Calculated properties

[r2SCAN] CaZn2Al4 [Cmmm]: elastic tensor component C11 = 89.7 GPa, elastic tensor component C12 = 64.6 GPa, elastic tensor component C13 = 57.5 GPa, elastic tensor component C22 = 115 GPa, elastic tensor component C23 = 45.5 GPa, elastic tensor component C33 = 106 GPa
[r2SCAN+rVV10] C₁₀H₁₆CaCuO₁₀ [P1̄]: elastic tensor component C44 = 22.3 GPa, elastic tensor component C55 = 7.9 GPa, elastic tensor component C66 = 7.2 GPa, elastic tensor component C14 = 5.4 GPa, elastic tensor component C15 = 3.3 GPa, elastic tensor component C16 = 2.9 GPa